At the HSE06 + one-dimensional multiphonon theory level, a vacancy of Sc in cubic Sc2O3 (Ia-3) (on the Sc site with 6 O neighbours at a mean 2.12 Å, net spin 0 μB at charge -1 and 1 μB at charge -2, in a metastable form at charge -2) (remark: one charge is never the lowest (negative U); a lower electronic state was found; the carrier changes its orbital on the way; one vibration describes it poorly; other routes probably dominate; near or past the s-wave limit, so it only shows fast capture; such values missed their lab check badly, and real capture can be far faster) shows a hole capture cross-section σp at 450 K via direct multiphonon emission, defect charge q = -2 before capture of 2.9e-15 cm².